Compound	Space group	Method	Formation energy [eV per atom]	experiment
ScSe6TlZr2	R-3, #148	r2SCAN+rVV10	-1.50	-
HfO3Rb2	Pnma, #62	r2SCAN0	-2.61	-
CuHfNb2	C2/m, #12	r2SCAN	-0.06	-
AlCdCsP2	Cccm, #66	r2SCANh	-0.57	-
AlN8Si2Ti4	R-3m, #166	r2SCAN	-1.58	-
zirconium sesquioxide	Pnma, #62	r2SCAN+rVV10	-3.44	-
SrLaNbVO6	P21	r2SCAN	-3.18	-
chalcopyrite BeSiAs2	I-42d	r2SCAN	-0.29	-
potassium dithionate	P321, #150	r2SCAN	-1.78	formation enthalpy = -413.6 kcal/mol (298 K)
sodium iodide	P63/mmc, #194	r2SCAN	-1.47	NaI (Fm-3m): formation enthalpy = -288 kJ/mol (298 K)
Cu2NbS4Tl	Ama2, #40	HSE06	-0.75	-
MgZn3O4	R3m	r2SCAN	-1.93	-
ScZrN2	P4/mmm	r2SCAN	-2.11	-
KSe3	C2, #5	r2SCAN+rVV10	-0.54	-
CoSeSi	P21/c, #14	r2SCAN+rVV10	-0.27	-
Se3TeW2	P-6m2, #187	HSE06+D3	-0.49	-